DFT results

HSE06 on r2SCAN geometries predicts that a Ga atom (bonded to 5 O; 3.38 Å from the defect) at interstitial H (charge -1; as H on metal; nearest metals Zn at 1.8 Å, In at 1.9 Å, Ga at 2.6 Å, Zn at 2.7 Å and Ga at 3.4 Å) in low-density a-InGaZnO₄ (ρ = 5.53 g/cm³) (remark: such values missed their lab check; a learned potential made the glass; usually not the lowest form at this charge) has a NQCC C_Q for Ga-71 of -21.2 MHz.